Q: What does r2SCAN meta-GGA give for the CaFe2O4-type SrY2O4(100) surface (top layer half a plane of Sr, then O, from the bulk band edges)?
A: The electron affinity is -0.5 eV.

Q: What does r2SCAN+rVV10 give for the C4H7N8NaO3(001) surface in P-1, No. 2 (top layer O, then NaH, from the bulk band edges)?
A: The electron affinity is 3.1 eV.

Q: What does r2SCAN+rVV10 give for the Sn4Se3S(10-1) surface in Pm, No. 6 (top layer Se, then Sn, from the bulk band edges)?
A: The electron affinity is 4.9 eV.

Q: What does r2SCAN+rVV10 give for the MgCd3S4(110) surface in P-43m, No. 215 (top layer Cd2S2, then MgCdS2, from the bulk band edges)?
A: The electron affinity is 4.5 eV.

Q: What does r2SCAN meta-GGA give for the (0001) surface of BaTa2O3(PO4)2 in R-3m (ending in half a plane of Ba over O, from the bulk band edges)?
A: The electron affinity is 1.9 eV.

Task: estimate the r2SCAN meta-GGA result for the SrSiTeO6(11-20) surface in P312, No. 149 (top layer O, then O and O, from the bulk band edges).
Answer: electron affinity 3.7 eV

Task: estimate the r2SCAN meta-GGA result for the (110) surface of Cu2ZnSiTeSe3 in Cm (ending in half a plane of Zn over Se, from the bulk band edges).
Answer: electron affinity 4.5 eV

Q: What does HSE06 hybrid DFT give for the (11-20) surface of Ag2GaAlO4 in P-3m1 (ending in Ag2GaAlO4 over Ag2GaAlO4, from the bulk band edges)?
A: The electron affinity is 3.6 eV.

Q: What does r2SCAN meta-GGA give for the (001) surface of SrRuO3 in C2/m (ending in Sr over O, from the bulk band edges)?
A: The electron affinity is 4.1 eV.

Task: estimate the HSE06 hybrid DFT result for the KNOF2(100) surface in Pnma, No. 62 (top layer N, then O, from the bulk band edges).
Answer: electron affinity 2.3 eV

Q: What does r2SCAN meta-GGA give for the (10-11) surface of Ag3AuS2 in R32 (ending in Ag over S, from the bulk band edges)?
A: The electron affinity is 4.4 eV.

Q: What does HSE06 hybrid DFT give for the C4H16I4N2O2Pb(001) surface in P21/c, No. 14 (top layer I (out of HI), then H, H (out of HI) and H, from the bulk band edges)?
A: The electron affinity is 3.4 eV.

Task: estimate the r2SCAN+rVV10 result for the Mg4TeSe2S(001) surface in P-4m2, No. 115 (top layer half a plane of Te, then Mg, from the bulk band edges).
Answer: electron affinity 4.6 eV

Task: estimate the r2SCAN+U result for the Mg4VO5(110) surface in I4/m, No. 87 (top layer half a plane of VO, then MgO, from the bulk band edges).
Answer: electron affinity 0.1 eV

Q: What does HSE06 hybrid DFT give for the tetragonal scheelite LuNbO4(101) surface (top layer O, then Lu, from the bulk band edges)?
A: The electron affinity is 1.4 eV.

Q: What does HSE06 hybrid DFT give for the (100) surface of NiSeO3 in Pnma (ending in 2 O over O, from the bulk band edges)?
A: The electron affinity is 3.9 eV.